| compound | space group | system | theory | remark | result |
|---|---|---|---|---|---|
| SrRuO3 | I4/mcm | Sc substituting for Ru, 1 in 8 | PBEsol | - | density of states within about 0.4 eV of the Fermi level 0.507 states/eV per atom; spin polarisation near the Fermi level -5.28 %; net spin moment of the cell 11.53 μB; largest spin moment on one atom 1.173 μB |
| MgLa2Al | No. 123 | - | r²SCAN | - | density of states within about 0.4 eV of the Fermi level 0.762 states/eV per atom |
| paramontroseite VO2 | Pnma | Pt substituting for V, 1 in 8 | r²SCAN | - | density of states within about 0.4 eV of the Fermi level 0.345 states/eV per atom; spin polarisation near the Fermi level 99.68 %; net spin moment of the cell 7 μB; largest spin moment on one atom 1.143 μB |
| In3Al5N6P2 | No. 156 | - | AM05 | - | density of states within about 0.4 eV of the Fermi level 0.064 states/eV per atom |
| Hf2Ti2Cr3N7 | R3m | As substituting for N (site 6 of 7), 4.76% As | PBEsol | doubtful | density of states within about 0.4 eV of the Fermi level 0.382 states/eV per atom; largest spin moment on one atom 2.054 μB |
| TaW4N5 | No. 8 | Mo dopant on a W site (site 1 of 2), 1 in 12 | r²SCAN | - | density of states within about 0.4 eV of the Fermi level 0.451 states/eV per atom |
| CaY3 | No. 194 | Hf dopant on a Ca site, 1 in 6 | rMS-RPBEl | - | density of states within about 0.4 eV of the Fermi level 1.686 states/eV per atom |
| BaAg2Al | No. 194 | Au dopant on an Ag site, 1 in 16 | PBEsol | - | density of states within about 0.4 eV of the Fermi level 0.556 states/eV per atom |
| Ti10BC5Si4 | No. 10 | - | LDA | - | density of states within about 0.4 eV of the Fermi level 0.329 states/eV per atom |
| Ge5Si3C6 | No. 8 | P dopant on a Ge site (site 5 of 5), 1 in 20 | HISS | doubtful: the cell isn't fully relaxed | density of states within about 0.4 eV of the Fermi level 0.096 states/eV per atom |
| Hf2Au2In | No. 136 | - | PBEsol | - | density of states within about 0.4 eV of the Fermi level 0.547 states/eV per atom; shear modulus (Hill average) 63.87 GPa; Young's modulus (Hill average) 167.5 GPa; elastic constant C11 208.9 GPa; elastic constant C12 108.3 GPa; elastic constant C13 115.2 GPa |
| Zr4BTe4 | No. 12 | P dopant on a Te site (4-fold site), 1 in 12 | optPBE-vdW | - | density of states within about 0.4 eV of the Fermi level 0.396 states/eV per atom |
| AlB2P3 | No. 156 | Si dopant on a B site (site 4 of 4), 8.33% Si | PBEsol | - | density of states within about 0.4 eV of the Fermi level 0.172 states/eV per atom |
| AgCu2GaS4 | No. 31 | Cd dopant on a Ga site, 1 in 4 | SG4 | - | density of states within about 0.4 eV of the Fermi level 0.676 states/eV per atom |
| corundum-type V2O3 | No. 167 | W dopant on a vanadium site, 1 in 16 | MVS | - | density of states within about 0.4 eV of the Fermi level 0.577 states/eV per atom; spin polarisation near the Fermi level 91.81 %; net spin moment of the cell 26.99 μB; largest spin moment on one atom 1.848 μB |
| Cr5BSi3 | No. 193 | - | HSE12 | - | density of states within about 0.4 eV of the Fermi level 0.176 states/eV per atom; spin polarisation near the Fermi level -7.53 %; largest spin moment on one atom 2.168 μB |
| In2MnTi2S6 | No. 12 | - | r²SCAN | - | density of states within about 0.4 eV of the Fermi level 0.329 states/eV per atom; spin polarisation near the Fermi level 13.62 %; largest spin moment on one atom 4.278 μB |
| CaNbIr2Al | No. 119 | Sn dopant on an Al site, 1 in 5 | r²SCAN | - | density of states within about 0.4 eV of the Fermi level 0.708 states/eV per atom |
| ZrNi6Si4 | No. 187 | - | PBEsol | doubtful: the average over energy may be far from the value at the Fermi level itself, and can even change the other way | density of states within about 0.4 eV of the Fermi level 0.499 states/eV per atom |
| Pd4AuCu3 | No. 123 | - | vdW-DF-C09 | - | density of states within about 0.4 eV of the Fermi level 0.833 states/eV per atom |
| TaNiCuZn | F-43m | - | r²SCAN | - | density of states within about 0.4 eV of the Fermi level 0.425 states/eV per atom |
| MgZr3N | No. 47 | neutral Mg antisite on the Zr site (site 2 of 2), 30-atom cell | r2SCAN+D3(BJ)-ATM | - | density of states within about 0.4 eV of the Fermi level 0.585 states/eV per atom |
| Sc4Pd3Zn | No. 123 | neutral Sc vacancy (next to 8 Pd and 6 Sc), 32-atom cell | PBEsol | - | density of states within about 0.4 eV of the Fermi level 0.703 states/eV per atom |
| Mg3YPd4 | P4/mmm | Sc substituting for Y, 1 in 4 | r²SCAN | - | density of states within about 0.4 eV of the Fermi level 0.385 states/eV per atom |
| CaCuBi | P31m | - | PBEsol | - | density of states within about 0.4 eV of the Fermi level 0.114 states/eV per atom |
| CaIrP | No. 198 | - | vdW-DF3-opt2 | - | density of states within about 0.4 eV of the Fermi level 0.254 states/eV per atom |
| Sc2CoSi2 | No. 127 | neutral Co antisite on the Si site, 30-atom cell | PBEsol | - | density of states within about 0.4 eV of the Fermi level 0.779 states/eV per atom; spin polarisation near the Fermi level -2.66 %; net spin moment of the cell 1.091 μB; largest spin moment on one atom 0.553 μB |
| La2Zn4Ga3Sn | No. 115 | neutral B in an interstitial position, 30-atom cell | PBEsol | - | density of states within about 0.4 eV of the Fermi level 0.344 states/eV per atom |
| MgLa4Ag2Zn | C2/m | - | r²SCAN | - | density of states within about 0.4 eV of the Fermi level 1.012 states/eV per atom |
| Sc8P3S4 | C2/m | - | OFR2 | - | density of states within about 0.4 eV of the Fermi level 0.418 states/eV per atom |
| Mn2CoGe | No. 216 | Mg dopant on a Ge site, 1 in 8 | PBEsol | doubtful | density of states within about 0.4 eV of the Fermi level 0.759 states/eV per atom; spin polarisation near the Fermi level 57.56 %; net spin moment of the cell 22 μB; largest spin moment on one atom 2.652 μB |
| Cu3AsSe4 | No. 121 | Sb dopant on a Cu site (site 2 of 2), 1 in 12 | HSE06 | - | density of states within about 0.4 eV of the Fermi level 0.103 states/eV per atom |